Computed values

- indium gallium oxide (amorphous, 3 In per 1 Ga), O atom (bonded to 3 In and 1 Ga at 1.92 to 2.23 Å), sample 6, generated by quenching, no defect introduced: r2SCAN (remark: such values missed their lab check; a learned potential made the glass; the sign means little, as η is near 1) C_Q(¹⁷O) 1.61 MHz, quadrupole asymmetry parameter η 0.90
- C$_2$H$_4$ on the Al-terminated (100) surface of NiAl: detailed balance with unit sticking on RPBE//rev-vdW-DF2 (remark: the same calculation in rev-vdW-DF2 missed its lab check on binding energies) log10 of the thermal desorption rate constant k$_{des}$ in s⁻¹ at 200 °C 3.6, log10 of the thermal desorption rate constant k$_{des}$ in s⁻¹ at 300 °C 5.8, log10 of the thermal desorption rate constant k$_{des}$ in s⁻¹ at 400 °C 7.3
- α-quartz SiO$_2$ in P3$_2$21, Si vacancy neighboring P replacing Si, overall spin moment 0 μB when the defect charge is -1, 1 μB when it is -2: r²SCAN + one-dimensional multiphonon theory with HSE06 coupling (remark: a lower electronic state was found; one charge is never the lowest (negative U); one vibration describes it poorly; the repulsion is overstated; such values missed their lab check badly, and real capture can be far faster) direct multiphonon electron capture cross-section at 300 K, charge state -1 8.1e-21 cm²
- transition structure for formation of SiH$_4$ and BH$_2$OCH$_3$ via gas-phase ligand exchange of SiH$_3$OCH$_3$ with BH$_3$, on the singlet potential energy surface: ωB97X-D3(BJ) imaginary frequency magnitude 197 cm-1, bond length d_Si–B of the additional bond between the two reacting species 2.34 angstrom, Mayer bond order of the additional Si–B bond between the two reactants 0.23, total Hirshfeld charge of the reactant 1 fragment 0.09 e
- fluorinated α-Al2O3(1-102), with 8.2 terminal F and 8.2 bridging F per nm², etch step *AlF3 + *O + HF(g) + HF(g) → *AlF3-F + *O-H + HF(g), where F is shared with Al (HF splitting its H-F bond over AlF3 and O, with a second HF as the proton's relay), 1.22 nm² surface cell: r²SCAN+rVV10 (remark: the surface is metastable, as it has a lower form) Al-F distance of the newly formed bond in the product 1.82 angstrom, O-H distance of the newly formed bond in the product 1.00 angstrom
- substitutional chlorine impurity (Cl_O) in amorphous InGaZnO$_4$, first shell of the O site before the defect is introduced: Ga at 1.92 Å, Zn at 1.94, 1.99 and 2.06 Å: HISS (remark: a learned potential made the glass; not checked against measurements; one site in one model) Fermi level, counted upwards from the conduction band minimum, at which the ion takes two electrons and parts into a neutral O vacancy and a distant ion (charge +1) 0.74 eV
- Aurivillius-phase SrBi$_2$Ta$_2$O$_9$ in Cmc2$_1$, K interstitial, under the most favourable growth conditions for the dopant, Δμ_K = -1.97 eV relative to the elemental phase: r²SCAN with HSE06 band edges (remark: a lower state may be missing; not checked against measurements) defect formation energy ΔH$_D$,q (q = +1, E$_F$ = E$_V$) 0.49 eV, defect formation enthalpy with the Fermi energy at midgap 2.37 eV
- Si(100)-(2×1), with one H on each dimer atom, band of the rock of CH3 bonded to C (mixed with the bend of CH bonded to two C and Hf; the higher in wavenumber of 2 such; 2 modes per cell) at the reacting site after the step Si-H* + Hf(MeCp)2Me(OMe) → Si-Hf(MeCp)2(OMe)* + CH4, 1.2 nm² cell: r²SCAN+rVV10 (remark: the product may have lower forms) mean harmonic wavenumber weighted by IR intensity 1043 cm-1, harmonic vibrational frequency upon H-to-D isotopic substitution 862 cm-1
- a-InGaZnO (In:Ga:Zn = 2:1:2), In atom (bonded to 6 O at 2.08 to 2.43 Å), sample 7, generated by quenching, no defect introduced: HSE06 on r²SCAN geometries (remark: such values missed their lab check, which had only other elements; a learned potential made the glass) nuclear quadrupole interaction constant C_Q(¹¹⁵In) -239 MHz
- GaN, Zn replacing Ga neighboring Mn replacing Ga, charge 0, spin 3/2, about Cs symmetry, nucleus: Zn with 4 N at 2.00 to 2.13 Å, part of the defect, 3.2 Å from the atom with the most spin: r²SCAN on HSE06 geometries zinc-67 nuclear quadrupole coupling constant (NQCC) 22.1 MHz, net unpaired spin inside the atomic Voronoi polyhedron 0.002 electrons
- BN in F-43m, C on N's site next to Mg on B's site, charge -1, spin 1/2, about C3v symmetry, nucleus: B with 1 C at 1.54 Å and 3 N at 1.57 to 1.58 Å, 1.54 Å from the atom with the most spin, mean of 3 alike: HSE06 (remark: in a test radical the isotropic part was over 25% off the all-electron value) smallest-magnitude principal value of the ¹¹B hyperfine tensor -17.1 MHz, ¹¹B principal hyperfine component A$_2$ (intermediate in magnitude) -25.5 MHz, largest-magnitude principal value of the ¹¹B hyperfine tensor -26.5 MHz, core contribution to A$_{iso}$(¹¹B) 2.09 MHz
- Zn$_4$SeS$_3$ in P$\bar{4}$3m, Gd replacing Zn, chemically ordered alloy: G₀W₀@r²SCAN + r²SCAN relaxation energies (remark: a charge may not be stable; the host's gap may be too narrow; the carriers may be the host's own; not converged with the cell's size; not checked against measurements; 4f levels left out) (-/+) charge transition level above the VBM 3.30 eV
- 2H-WSe$_2$ in P6$_3$/mmc, N replacing Se neighboring N replacing Se, 2H polytype, at the measured lattice, charge 0, Cs symmetry, atom: one of the defect's two N, with 3 W as neighbours: r2SCAN highest single-atom vibrational wavenumber with all other atoms frozen 580 cm-1, Einstein wavenumber along the intermediate principal axis (all other atoms fixed) 567 cm-1, Einstein wavenumber along the softest principal axis (all other atoms fixed) 542 cm-1
- MoSi$_2$ in I4/mmm, V_Mo–Cl complex, relative to the defect-free crystal, Cl adjacent to 5 Si, HCl as Cl source and H$_2$ as by-product, pure Mo as reservoir for the removed Mo: PBEsol on rescaled r²SCAN geometries (remark: not checked against measurements; vacancy energies converge slowly with the cell's size in this crystal) heat of solution without zero-point correction 6.81 eV, ΔE$_{sol}$ (with r2SCAN ZPE correction) 6.82 eV
- CHC(O)CCO on Ir(100): optB88-vdW//rev-vdW-DF2 (remark: the same calculation in rev-vdW-DF2 missed its lab check) formation energy referenced to gas-phase CH$_4$, H$_2$O and H$_2$ 4.82 eV
- Al3Zr in I4/mmm, free-standing 0.94 nm diameter [100] nanowire, D023 structure, 16 atoms per repeat, as Al12Zr4, 300 K, current along the wire: RPBE on rescaled r²SCAN geometries (remark: not checked against measurements; its moments gain little, and may vanish with more k-points) ballistic conductance G$_b$ 5.37 G₀, ballistic conductance per unit area 0.591 ×10¹⁵ S/m², ballistic G/A as a fraction of the bulk value 1.38, conductivity relative to bulk at the same constant relaxation time 0.605, relative contribution of the majority spin channel to the total ballistic conductance 65 %
- unsupported 6-cation-layer Hf$_{0.5}$Zr$_{0.5}$O$_2$ (010) slab cleaved from the monoclinic P21/c phase, clean slab, biaxial strain ε = +3%, Hf planes alternating with Zr planes: r²SCAN+rVV10 (remark: the same calculation in HSE06 missed its lab check; the k-mesh can miss a band edge) bulk-referenced ionization potential (average of the two surfaces) 8.16 eV
- NbN in Fm-3m, under a constant hydrostatic pressure of 8 GPa, in tension along [100], other stresses relaxed, stress and strain counted from the hydrostatic state: r2SCAN (remark: in r2SCAN the structure is unstable, or nearly so, even before it's strained) transverse strain perpendicular to the loading direction and to [010] at 15% tensile strain -2.4 %, transverse strain perpendicular to the loading direction and to [010] at 17.5% tensile strain -2.8 %
- gallium zinc oxide (amorphous, 1 Ga per 2 Zn), O atom (bonded to 2 Ga and 1 Zn; 2.99 Å from the defect) at interstitial H (charge -1; as H on metal; nearest metals Zn at 1.6 Å, Zn at 1.7 Å, Ga at 2.7 Å, Zn at 3.0 Å and Ga at 3.5 Å): r2SCAN (remark: such values missed their lab check; a learned potential made the glass; usually not the lowest form at this charge; includes a lasting rearrangement of the glass) C_Q(¹⁷O) 5.17 MHz, quadrupole asymmetry parameter η 0.73
- AlN, Ti replacing Al neighboring Ca replacing Al, charge +1, spin 1/2, about C1 symmetry, nucleus: Al with 4 N at 1.86 to 1.94 Å, 1.94 Å from the atom with the most spin: HSE06 (remark: the isotropic part lacks core polarization) isotropic ²⁷Al HFCC -21.1 MHz, axial part b of the aluminum-27 hyperfine interaction (A∥ = A$_{iso}$ + 2b) 0.91 MHz
- V_O with 2 added F near the a-HfO$_2$/a-SiO$_2$ interface, 2.7 Å into the a-HfO$_2$ from interface 1: r2SCAN (remark: one site in one model; one charge is only metastable; the glass itself may hold the carrier; includes a wider rearrangement of the stack; the same calculation in HSE06 missed its lab check) E$_t$ − E$_v$ (+1/0), a-HfO$_2$ -0.83 eV
- Ni in Fm$\bar{3}$m, I interstitial migration, FM, in its equilibrium configuration I sits on a Ni lattice site, having kicked out the original Ni atom: PBEsol on rescaled RPBE geometries (remark: not checked against measurements; the lowest interstitial has a host atom off its site, which may take a high barrier to reach; in the undisturbed crystal it would dissolve less, bind to vacancies more strongly and perhaps move faster; the small cell strains the interstitial, raising its energy; the small cell strains the saddle, raising its energy) classical energy barrier to three-dimensional migration (no ZPE) 0.92 eV, activation energy for three-dimensional migration including RPBE zero-point energy 0.92 eV
- indium zinc oxide (amorphous, 1 In per 2 Zn), Zn atom (bonded to 4 O at 1.99 to 2.04 Å), sample 3, generated by quenching, no defect introduced: HSE06 on r²SCAN geometries (remark: such values missed their lab check; a learned potential made the glass) C_Q(⁶⁷Zn) -19.1 MHz
- MgO, Ni replacing Mg, overall spin moment 2 μB when the defect charge is 0, 1 μB when it is -1: DD-r²SCAN (remark: such values missed their lab check) luminescence band width at 0 K for capture of a hole by the defect with charge -1 0.76 eV